DFT results

uncovered Co(0001) compared with a SiOCH surrogate, methylated amorphous SiO$_{2}$ carrying 2.8 Si-bound CH$_{3}$ and 1.4 OH per nm², initial uptake of bis(ethylcyclopentadienyl)ruthenium after the inhibitor acetylacetone (enol) (100 Pa; a layer with a one-molecule gap in each cell wherever it stays), precursor at 10 Pa | transition-state theory on rev-vdW-DF2//r2SCAN+rVV10 (no better than guessing on published processes) (remark: this method missed its lab check on sticking probabilities; first steps on ideal surfaces, not a film's selectivity; one patch of a glass that a learned potential made; the slab may have a lower form; this approach missed its lab check on selectivity; uptake on Co(0001) may be too high; uptake on SiOCH may be too high) | log10 of the uptake rate on Co(0001) over that on SiOCH (250 °C): 13.8 | log10 of the uptake rate on Co(0001) over that on SiOCH (350 °C): 10.9